First-principles data

CaCo3Ir4O12 (Im-3)
functional: r²SCAN
net magnetic moment μ: 0.25 μB per atom